Simulation summary

[the study of a defect (r2SCAN, against HSE06's band edges)] trigonal ScCu3S3 (P-31m), H interstitial (H_i): defect formation enthalpy at mid-gap EF under the growth conditions most favourable to the defect = 1.96 eV
[r²SCAN] orthorhombic Sn2TiMg2Se8(010) slab (P212121): surface energy per unit area = 0.2 J/m²
[r2SCAN+rVV10] rhombohedral SnZnP2 (R-3m): volumetric mass density = 4.58 g cm⁻³, energy relative to the most stable decomposition products = 88 meV per atom, E_coh per atom = 3.24 eV per atom, density of states at the Fermi energy = 0.10 per eV per atom [lab value: SnZnP2 (chalcopyrite, I-42d): density 4.52 g/cm³ (298 K, X-ray)]
[r²SCAN] ZrRe15O32 (C2): atomic volume = 11 A^3/atom
[r²SCAN] tetragonal HgY5LaN6 (P4/nmm): net magnetic moment μ = 0.0 μB/atom
[r²SCAN] Ni5CdB4 (C2/m): volumetric mass density = 8.06 g cm⁻³, energy relative to the most stable decomposition products = 40 meV per atom, E_coh per atom = 5.12 eV per atom, density of states at the Fermi energy = 0.35 per eV per atom
[r²SCAN] monoclinic In15HgO24 (P2/c): calculated electronic band gap = 0.7 eV
[r²SCAN] cubic Pa2Sr2O7 (Fd-3m): B0 = 109 GPa